Calculated properties

Within SOGGA, Ru(Ir) (site 1 of 2) in NbWIr3Co3 (Amm2, No. 38) (1 of 12 replaced) is found to have a mean density of states in a window of roughly ±0.4 eV centred on E_F of 0.782 states/eV per atom, a spin polarization ratio near the Fermi energy of -1.93 %, a total spin moment per cell of 2.13 μB and a highest spin magnetic moment among all atomic sites of 0.397 μB.

Within DFT-r2SCAN, a neutral V-on-Nb antisite in NbVMo2 (Fm-3m) (32-atom cell) is found to have a mean density of states in a window of roughly ±0.4 eV centred on E_F of 0.752 states/eV per atom.

TaNbNi (Fddd, No. 70) was studied in DFT-PBEsol, where its mean density of states in a window of roughly ±0.4 eV centred on E_F equals 1.038 states/eV per atom, its Hill shear modulus equals 73.64 GPa, its Hill-averaged Young's modulus equals 198.8 GPa, its Poisson's ratio (Voigt–Reuss–Hill average) equals 0.350, its longitudinal sound speed in the polycrystalline material equals 5.136 km/s and its transverse acoustic velocity v_T in polycrystalline form equals 2.469 km/s.

Within rVV10, Te(Se)⁰ (site 2 of 3) in Hf4S3Se3Te2 (P1, No. 1) (24-atom simulation cell) (remark: doubtful: it relaxed to a cell whose proportions differ from the given one's by over 8%) is found to have a mean density of states in a window of roughly ±0.4 eV centred on E_F of 0.223 states/eV per atom.

Mn(Cr) in CrAl3 (I4/mmm, No. 139) (1 of 8 replaced) was studied in DFT-PBEsol, where its mean density of states in a window of roughly ±0.4 eV centred on E_F equals 0.381 states/eV per atom, its spin polarization ratio near the Fermi energy equals -7.73 %, its total spin moment per cell equals 0.182 μB and its highest spin magnetic moment among all atomic sites equals 2.166 μB.

SrMgZn (P31m) was studied in DFT-r2SCAN, where its mean density of states in a window of roughly ±0.4 eV centred on E_F equals 0.748 states/eV per atom.

Within DFT-PBEsol, La2Nb2O5S2 (I4/mmm, No. 139) is found to have a mean density of states in a window of roughly ±0.4 eV centred on E_F of 0.349 states/eV per atom, a Hill shear modulus of 60.25 GPa, a Hill-averaged Young's modulus of 157.9 GPa, an elastic stiffness c11 of 275.3 GPa, an elastic stiffness c12 of 104.0 GPa and an elastic stiffness c13 of 73.95 GPa.

gamma-Ni was studied in DFT-PBEsol, where its mean density of states in a window of roughly ±0.4 eV centred on E_F equals 1.522 states/eV per atom, its spin polarization ratio near the Fermi energy equals -65.23 % and its highest spin magnetic moment among all atomic sites equals 0.616 μB. When it is measured, the ordered moment is 0.6 μB (fcc, for Ni, 0 K, neutron diffraction).

Within SCAN, V(Hf)⁰ in Hf3Zr3NiBi2 (P31m, No. 157) (27-atom simulation cell) is found to have a mean density of states in a window of roughly ±0.4 eV centred on E_F of 0.775 states/eV per atom.

Within DFT-HSE06, V(Y)⁰ (20-fold site) in YRh2Pt (C2/m, No. 12) (36-atom simulation cell) is found to have a mean density of states in a window of roughly ±0.4 eV centred on E_F of 0.516 states/eV per atom.

Within DFT-r2SCAN, La2Pd3Si3 (Pmmn, No. 59) is found to have a mean density of states in a window of roughly ±0.4 eV centred on E_F of 0.549 states/eV per atom.

Ge(In) in Mg2AuIn (P4/mmm, No. 123) (1 of 8 replaced) was studied in r2SCAN+SOC, where its mean density of states in a window of roughly ±0.4 eV centred on E_F equals 0.303 states/eV per atom.